* BaCaTi2O6 (P4/mmm), +1.5% biaxial strain in the (001) plane: DFT (PBEsol) lattice strain perpendicular to the (001) planes -0.884 %
* α-SnS (Pnma, #62): r2SCAN+rVV10 calculated band-gap energy 1.04 eV [expt.: band gap 1.08 eV (300 K, optical absorption)]
* KLaHfRuO6 (F-43m, #216): r2SCAN meta-GGA electronic density of states near the Fermi level (within about 0.2 eV) 0.237 states/eV per atom, spin polarization around the Fermi energy -100 %, largest single-site spin moment (m_max) 1.439 μ_B
* Fe2TeO6 (P42/mnm, #136), collinear AFM, moments changing sign from one (100) plane to the next: DFT (PBEsol) largest single-site spin moment (m_max) 3.347 μ_B [expt.: Fe2TeO6 (P42/mnm): ordered moment 4.19 μB (for Fe, 4.2 K)]
* NbSnSe2Te2 (P2/m, #10): DFT-LDA V/N 26.4 Å3/atom
* BaMn2As2 (I4/mmm, #139): DFT (PBEsol) (remark: doubtful) electronic density of states near the Fermi level (within about 0.2 eV) 0.206 states/eV per atom
* SrMgSe2 (R-3m, #166), biaxial ε∥ = -0.75%, (0001) plane: PET-MAD-S 1.6 (machine-learned potential) strain-induced change in total energy 0.944 meV atom⁻¹, mean biaxial stress (tension positive) -0.796 GPa
* PbSnSbCl (R3m), +1% biaxial strain in the (0001) plane: DFT (PBEsol) length of lattice vector a 4.505 Å, c-axis length 20.38 Å, mass density 6.722 g cm⁻³, average nearest-neighbor distance 3.056 Å, minimum first-shell distance around Cl 3.094 Å, longest Cl–neighbour distance in the first coordination sphere 3.181 Å
* RbCaBr2I (Pmma, #51), +1.2% [001] uniaxial strain: DFT-LDA (remark: doubtful) direction-averaged hole mass mh (harmonic mean) 1.025 m_e
* Pb3Ge5S3Se5, 2D form: optB88-vdW direction-averaged hole mass mh (harmonic mean) 0.340 m_e
* Ag2CuSn (Fm-3m, #225): DFT (PBEsol) electronic density of states near the Fermi level (within about 0.2 eV) 0.215 states/eV per atom, ⟨vF⟩ 11.92 10⁵ m/s
* Sr2CaO3 (P-3m1, #164), (0001) biaxial strain, ε∥ = +2.4%, ε⊥ = 0: SevenNet-0 (machine-learned potential) wavenumber of the lowest-lying optical phonon at the Brillouin zone centre (negative if imaginary) 84.28 cm-1
* TaW2MoS8 (Pmm2, #25), under uniaxial strain of -3% in the [100] direction, other dimensions fixed: r2SCAN+rVV10 calculated band-gap energy 0.00 eV
* LiScCoH5 (P4/nmm), +3% biaxial strain in the (001) plane, other dimensions held: DFT (PBE) strain-induced change in total energy 6.030 meV atom⁻¹, mean biaxial stress (tension positive) 3.933 GPa
* In5NP2As2 (R3m, #160): r2SCAN meta-GGA mass density 5.385 g cm⁻³, average nearest-neighbor distance 2.461 Å, length of lattice vector a 4.111 Å, c-axis length 50.56 Å, average In-site bond length (first coordination sphere) 2.515 Å
* Ca2YInSe5 (Cmc21, #36): MACE-MPA-0 (machine-learned potential) K0 36 GPa